First-principles data

* CoSi2 (space group Fm-3m), randomly placed Co vacancies, 2.9 per 100 lattice sites, or 9% of the Co sites: DFT (PBEsol) DOS at E_F 0.31 states/(eV atom)
* amorphous In-Zn oxide (In:Zn = 5:1), In atom (bonded to 5 O; 3.78 Å from the defect) at an O vacancy holding one H (charge +1; as H on metal; the missing O was bonded to 4 In and 1 Zn; nearest metals Zn at 1.9 Å, In at 2.4 Å, In at 2.6 Å, In at 2.8 Å and In at 2.8 Å): LAK on r²SCAN geometries (remark: such values missed their lab check, which had only other elements; a learned potential made the glass; the sign means little, as η is near 1) ¹¹⁵In C_Q -296 MHz
* ZnGaInO4 (space group P2/m), oxygen interstitial, with its cations ordered, net spin 1 μB at charge -1 and 0 μB at charge -2: DD-r²SCAN (remark: one charge is never the lowest (negative U); such values missed their lab check) reorganization energy in charge state -1, from the optimized geometry of charge state -2 1.37 eV, electron–phonon coupling strength (Huang–Rhys factor) in charge state -1, from the geometry of charge state -2 47, energy of the effective phonon mode at charge -1, 1D configuration coordinate for the -1/-2 transition 26 meV, reorganization energy in charge state -2, from the optimized geometry of charge state -1 1.89 eV, electron–phonon coupling strength (Huang–Rhys factor) in charge state -2, from the geometry of charge state -1 61, energy of the effective phonon mode at charge -2, 1D configuration coordinate for the -1/-2 transition 28 meV
* rock-salt TiN(001) / L12 Al3Sc(111) junction, listed from the bottom up, matched at 10:3 surface cells, strained by up to 1.8%, close-packed rows parallel: LAK + Landauer transport (remark: the same calculation in r2SCAN missed its lab check on sharp joins of pure metals; an idealized interface) ASR (area-specific resistance) 2.88 fΩ m², mean electron reflection probability 1 − ⟨T⟩, incident from the bottom TiN lead 79.2 %, average electron reflection probability on incidence from the upper Al3Sc 56.4 %, ballistic Landauer conductance per unit area 0.2354 ×10¹⁵ S/m²
* α-quartz SiO2 (space group P3221), Zn on Si's site, net spin 0 μB at charge 0 and 1 μB at charge -1: HSE06 + one-dimensional multiphonon theory (remark: a lower electronic state was found; one vibration describes it poorly; near or past the s-wave limit, so it only shows fast capture; such values missed their lab check badly, and real capture can be far faster) direct non-radiative multiphonon capture cross-section for electrons at 300 K, defect initially in charge state 0 1.2e-13 cm², direct non-radiative multiphonon capture cross-section for electrons at 150 K, defect initially in charge state 0 1.8e-13 cm², direct non-radiative multiphonon capture cross-section for electrons at 450 K, defect initially in charge state 0 9.4e-14 cm², direct multiphonon rate coefficient for electron capture at T = 300 K into the defect with initial charge q = 0 2.1e-06 cm³/s, E_σ for electron capture near 300 K, initial charge state q = 0 -0.02 eV
* atomic F on mono-Cl-terminated Si(111), coverage 0.87 per nm²: r²SCAN+rVV10 (remark: not checked against measurements; a bond of the surface opens) adsorption energy E_ads (negative = exothermic) -2.92 eV, adsorption energy relative to ½ F2 -2.05 eV
* one Cu atom on suspended single-layer 1H-MoS2 with a vacancy cluster of one Mo plus three nearest-neighbour S atoms, cut from the top face, where it lands from above, in a periodic sheet of 77 atoms: r²SCAN+rVV10 E_HOMO vs. vacuum level on the side with the atom -5.81 eV, LUMO energy referenced to vacuum at the atom-bearing face -5.44 eV
* Pd2YGe (space group Pnma), r2SCAN structure, axes c < b < a: r2SCAN meta-GGA Sharvin conductance per unit area through the (001) plane 0.179 ×10¹⁵ S/m², Sharvin conductance per unit area through the (100) plane 0.225 ×10¹⁵ S/m², Sharvin conductance per unit area through the (010) plane 0.297 ×10¹⁵ S/m², Sharvin conductance per unit area through the (110) plane 0.252 ×10¹⁵ S/m², Sharvin conductance per unit area through the (101) plane 0.200 ×10¹⁵ S/m², Sharvin conductance per unit area through the (011) plane 0.228 ×10¹⁵ S/m²
* OH-terminated amorphous HfO2 (6.7 OH nm⁻²), reaction O-H* + MoCl5 → O-MoCl4* + HCl at a full inhibitor layer of bis(dimethylamino)dimethylsilane (bound by SiMe2(NMe2)2 + H* → SiC4H12N* + C2H7N; 1.7 per nm²), 1.19 nm² cell: optB88-vdW//r²SCAN+rVV10 (remark: not checked against measurements; includes a rearrangement of the surface; one patch of a glass that a learned potential made) ΔE_rxn (separated reactants → separated products) -0.11 eV
* clean Ru(0001) single-crystal surface, ordered monolayer of the alcohol C18H38O (R-OH → RO* + ½ H2, R = octadecyl), 4.54 molecules per nm², 2 per cell: r²SCAN+rVV10 on rev-vdW-DF2 geometries (remark: not checked against measurements) energy change per molecule on reaction of the gas with the uncoated surface (negative if energy is released) -2.37 eV, WF of the uncoated surface 5.16 eV
* gaseous NiO(OH)⁻, triplet, anion of: hydroxooxonickel: r²SCAN-D4//ωB97X-D3(BJ) (remark: the singlet is spin-contaminated, so the true gap is probably about twice this) S–T gap E_singlet − E_triplet (without ZPVE) 0.44 eV
* nitrogen-on-oxygen substitutional defect in amorphous indium-gallium-zinc oxide (In:Ga:Zn molar ratio of 1:1:4), at an O site originally bonded to Ga at 1.82 Å, Zn at 1.89 Å, Zn at 1.92 Å: HSE06 hybrid DFT (remark: a learned potential made the glass; not checked against measurements, and a related check on crystals missed; the RPA puts such levels lower in energy; one site in one model) transition level (1+/1-) below E_c 0.80 eV
* (Ta_MoV_S) pair in suspended monolayer 2H-MoS2: HSE06 hybrid DFT (remark: the spin is unsure; such sites, shapes and spins missed their lab check) μ_spin, net, at charge +1 2 μ_B
* the gas-phase dissociative ionization e⁻ + MoCl3(NEt2) → MoCl3⁺ + NEt2 + 2 e⁻: B2GP-PLYP-D3(BJ)//ωB97X-D3(BJ) (remark: not checked against measurements) minimum energy thermochemically required for the reaction at 0 K 12.03 eV
* interstitial H at the metastable form of the coincidence interface of Al-terminated θ-CuAl2(001) with N-terminated WC-type TaN(0001), one solute atom per 1.08 nm², matched at 3:15 surface cells, rotated by 15°, TaN strained by 0.1% and -3.7%: DFT (PBEsol) (remark: the same calculation in r2SCAN missed its lab check; an idealized interface, with no sites tried inside the TaN; the clean interface may be only metastable; a lower structure may exist; the fracture surfaces are metastable; the conductor would break within itself first) effect of solute on work of separation, per solute atom, Rice-Wang (positive = cohesion-enhancing, negative = embrittling), TaN-side fracture surface carrying the solute -1.21 eV
* θ-TaN (space group P-6m2), iridium replacing tantalum: DFT (PBEsol) (remark: a doubtful electronic state; not checked against measurements) hydrostatic strain-induced shift in formation energy at ΔV/V = -1.5% 35 meV, hydrostatic strain-induced shift in formation energy at ΔV/V = +1.5% -39 meV, formation energy shift under -2% in-plane biaxial strain on (001) 26 meV, formation energy shift under +2% in-plane biaxial strain on (001) -111 meV, ΔE_f at -1% strain under uniaxial stress along [100] 10 meV, ΔE_f at +1% strain under uniaxial stress along [100] -14 meV
* thermal ALD of NiAl on Al/Ni-terminated NiAl(110) from NiCp(NO), then Al(N(CH3)2)3, then H2, doses: 10 Pa for 2 s then 100 Pa for 10 s then 100 Pa for 10 s, with 5 s purges: a mean-field microkinetic model on r²SCAN+rVV10//rev-vdW-DF2 (worse than guessing on published processes) (remark: this model missed its lab check; the model has no sink for the precursor's carbon, so any that stays limits growth; saturation is unsure, as dense layers rebuild the surface; no growth of NiAl, with solid Al2O3 favoured; that may be false, as this functional puts deposition too far uphill; not yet steady) net number of Al atoms deposited per unit area per cycle at 300 °C 0.00 atoms/nm², net number of Ni atoms deposited per unit area per cycle at 300 °C 0.048 atoms/nm², net number of Al atoms deposited per unit area per cycle at 400 °C 0.026 atoms/nm², net number of Ni atoms deposited per unit area per cycle at 400 °C 0.021 atoms/nm²
* amorphous ternary oxide containing indium and zinc in a mole ratio of 1 to 1, O atom (neighbours Zn at 1.91 Å (which has 4 O), In at 2.15 Å (5 O), In at 2.19 Å (6 O), In at 2.20 Å (6 O)), defect-free, quenched sample 3, 1 eV broadening, energy scale calibrated to ZnO's measured peak: LAK with a full core hole on r²SCAN geometries (remark: such values missed their lab check; a learned potential made the glass) photon energy at which the O K-edge absorption cross section first reaches 0.25 Mb 531.87 eV, centre of gravity of the oxygen K-edge X-ray absorption spectrum over 528–548 eV 538.32 eV, O K-edge NEXAFS peak position (1st of 2) 533.4 eV, energy position of oxygen K-edge XANES peak 2 of 2 539.6 eV
* an As dangling bond (backed by one As, one Ga and one In) near the interface of Al2O3 on As-terminated In0.5Ga0.5As(001), 1.3 Å into the In0.5Ga0.5As from interface 1, the upper As-terminated (001) face of In0.5Ga0.5As against Al2O3, total charge 0, reaction: As• + H2O → As-OH + H: LC-ωPBE (remark: one path at one site in one model; the released atom ends up bonded, not free; an end point may not be fully relaxed; may include a change elsewhere in the stack; more than one step, with one saddle converged; the path dips below its start; not checked against measurements) E_TS − E_IS 2.36 eV
* regular Zn-O bond near the a-HfO2/a-In3GaZn2O8 interface, 0.4 Å into the amorphous HfO2 from interface 2, total charge 0, reaction: Zn-O + H2 → Zn-H + H-O: HSE06 + transition-state theory with a kT/h prefactor (remark: one path at one site in one model; the bonds that change differ from those named; not checked against measurements) log10(k_forward [s⁻¹]), ZPE included, at 125 °C 2.1, log10(k_forward [s⁻¹]), ZPE included, at 400 °C 6.8, log10 of the ZPE-corrected reverse rate constant in s⁻¹ at 125 °C 3.2, log10 of the ZPE-corrected reverse rate constant in s⁻¹ at 400 °C 7.4
* an N dangling bond (backed by two Si) near the interface of Si2N2O on Si(001), 4.6 Å into the amorphous Si2N2O from interface 1, total charge 0, reaction: N-H + H′2 → N-H′ + HH′: r²SCAN+rVV10 (remark: one path at one site in one model; more than one step, with one saddle converged; not checked against measurements) ΔE_TS relative to a lone neutral passivated DB and H2 gas 1.98 eV
* the gas-phase dissociation C6F12O → CF3CF2C(O)C(CF3)2 + F, parent molecule: perfluoro(2-methyl-3-pentanone): PBE0-D3(BJ)//ωB97X-D3(BJ) (remark: not checked against measurements) dissociation energy at 0 K 4.22 eV
* bare TiN(100), reaction aniline → C6H6N* + H* (by C-H scission, on the surface's metal atoms), 1.16 nm² cell: RPBE//r²SCAN+rVV10 (remark: r2SCAN+rVV10 missed its lab check on barriers) activation barrier relative to the adsorbed state 1.58 eV, ΔE‡ relative to the separated reactants 1.76 eV
* surface step CH2CHCCH2* + O* → CH2CCHCH* + OH* on the (111) face of rhodium: optB88-vdW//rev-vdW-DF2 (remark: the same calculation in rev-vdW-DF2 missed its lab check) activation energy relative to the separately adsorbed reactants 1.57 eV
* CHCHCHCHCCH* on Si-terminated PtSi(011) (setting with b < a < c): r²SCAN+rVV10//rev-vdW-DF2 (remark: the same calculation in rev-vdW-DF2 missed its lab check) formation energy with CH4(g) and H2(g) as reference states 7.18 eV
* Lu3Ni2Ge3 (space group Cmcm), r2SCAN structure, axes a < b < c: LAK Sharvin conductance per unit area through the (001) plane 0.203 ×10¹⁵ S/m², Sharvin conductance per unit area through the (100) plane 0.315 ×10¹⁵ S/m², Sharvin conductance per unit area through the (010) plane 0.255 ×10¹⁵ S/m², Sharvin conductance per unit area through the (110) plane 0.304 ×10¹⁵ S/m², Sharvin conductance per unit area through the (101) plane 0.305 ×10¹⁵ S/m², Sharvin conductance per unit area through the (011) plane 0.233 ×10¹⁵ S/m²
* Si–N hydrolysis (cluster: Si(OH)3-NHCH3, model for: SiCN, reagent and solvent: water), 3 further explicit waters, in pure water, associative path: DLPNO-CCSD(T)/CBS//B3LYP-D4 plus ωB97M-V/SMD solvation (remark: this method missed its lab check; ωB97M-V's Si-N barriers are far below those from measured etch rates) overall free-energy barrier ΔG‡ (25 °C, largest climb from the reactants or any earlier minimum) 58.4 kJ/mol, log10 k (Eyring, per bond, k in s⁻¹, 25 °C, pure water) 2.6
* HF adsorbate on Ir(211): optB88-vdW//rev-vdW-DF2 (remark: the same calculation in rev-vdW-DF2 missed its lab check) E_ads (negative if bound) -0.29 eV
* rock salt SnP: PBEsol + Boltzmann transport with electron-phonon scattering (remark: the same calculation in r2SCAN missed its lab check on Hall coefficients for a constant mean free path) low-field ordinary Hall constant at 295 K (positive if hole-like) -2.00 ×10⁻¹⁰ m³/C, lattice-scattering-limited Hall mobility at 295 K 29 cm2/V·s
* amorphous InGaZnO_x (In/Ga/Zn molar ratio 3/1/1), In atom (with a share of the trapped electrons; neighbours O at 2.10, 2.13, 2.14 and 2.22 Å; nearest metal In at 3.05 Å; 1.91 Å from the defect) at an O vacancy (charge 0; the missing O was bonded to 3 In; nearest metals In at 1.9 Å, In at 1.9 Å, In at 2.0 Å, Ga at 3.5 Å and In at 3.8 Å): LAK on r²SCAN geometries (remark: such values missed their lab check, which had only other elements; a learned potential made the glass) ¹¹⁵In C_Q 267 MHz, η (EFG) 0.41
* amorphous In-Ga-Zn oxide (In:Ga:Zn = 4:2:3), O atom (bonded to 2 In and 1 Zn; 2.96 Å from the defect) at interstitial H (charge +1; as a hydroxyl; nearest metals In at 2.7 Å, Ga at 2.7 Å, In at 2.8 Å, In at 2.8 Å and Ga at 3.2 Å): r2SCAN meta-GGA (remark: not checked against measurements; a learned potential made the glass; without the cell's charged background, about 0.2 eV higher per unit of positive charge; with the core hole its sign may differ) O 1s XPS binding energy shift (initial-state approximation) referenced to the mean of all O sites in the defect-free film -0.03 eV, O 1s binding energy shift without final-state effects, relative to the same atom in the absence of the defect -0.13 eV
* first transition state in the aqueous cleavage of the Ge-H bond of Ge(SiH3)2F-H (a cluster model of SiGe) by F⁻, 3 further explicit waters, etchant at 1 mol/L, associative path; at this point: Ge-O forms and 2 H transfers: ωB97M-V/SMD//B3LYP-D4 Wiberg bond order between the central Ge and the leaving H 0.93, IAO-derived charge of the germanium center 0.53 e, IAO atomic charge on the departing H atom -0.10 e, Wiberg bond index of the forming Ge–O bond 0.38